an optimally tuned hybrid (PBE-based, with a spin-orbit correction) gives LiZn2GaO4 (Pmn21) a computed energy difference ΔE_g between the smallest direct and fundamental band gaps using the optimally tuned (OT) hybrid of 0.00 eV.
an optimally tuned hybrid (PBE-based, with a spin-orbit correction) predicts that As4S3 (R3m) has a computed energy difference ΔE_g between the smallest direct and fundamental band gaps using the optimally tuned (OT) hybrid of 0.45 eV.
an optimally tuned hybrid (PBE-based) gives MgBe₁₂C₅N₂ (#166) a computed energy difference ΔE_g between the smallest direct and fundamental band gaps using the optimally tuned (OT) hybrid of 2.13 eV, a short-range HFX fraction α_SR (tuned) of 26.1 % and a mean-square spread of the Wannier orbital chosen for optimal tuning of 1.90 Å².
an optimally tuned hybrid (PBE-based, with a spin-orbit correction) gives RbAlTiO₄ (#11) a computed energy difference ΔE_g between the smallest direct and fundamental band gaps using the optimally tuned (OT) hybrid of 0.03 eV.
an optimally tuned hybrid (PBE-based, with a spin-orbit correction) gives ordered Sn₁.₅Si₀.₅O₆P (#1) a computed energy difference ΔE_g between the smallest direct and fundamental band gaps using the optimally tuned (OT) hybrid of 0.06 eV.
an optimally tuned hybrid (PBE-based, with a spin-orbit correction) gives SiTeS (#14) a computed energy difference ΔE_g between the smallest direct and fundamental band gaps using the optimally tuned (OT) hybrid of 0.09 eV.
an optimally tuned hybrid (PBE-based, with a spin-orbit correction) gives Li₂PbS₂ (#164) a computed energy difference ΔE_g between the smallest direct and fundamental band gaps using the optimally tuned (OT) hybrid of 0.00 eV.
an optimally tuned hybrid (PBE-based, with a spin-orbit correction) predicts that α-PbO2-type GeO₂ has a computed energy difference ΔE_g between the smallest direct and fundamental band gaps using the optimally tuned (OT) hybrid of 0.00 eV.
an optimally tuned hybrid (PBE-based, with a spin-orbit correction) predicts that delafossite CuAlO2 (R-3m) has a computed energy difference ΔE_g between the smallest direct and fundamental band gaps using the optimally tuned (OT) hybrid of 0.42 eV.
an optimally tuned hybrid (PBE-based, with a spin-orbit correction) predicts that GaTeI (#62) has a computed energy difference ΔE_g between the smallest direct and fundamental band gaps using the optimally tuned (OT) hybrid of 0.12 eV.
an optimally tuned hybrid (PBE-based, with a spin-orbit correction) predicts that CsGaS₂-mC16 has a computed energy difference ΔE_g between the smallest direct and fundamental band gaps using the optimally tuned (OT) hybrid of 0.01 eV.
an optimally tuned hybrid (PBE-based, with a spin-orbit correction) gives Li₂SiTeSe₂ (#36) a computed energy difference ΔE_g between the smallest direct and fundamental band gaps using the optimally tuned (OT) hybrid of 0.25 eV.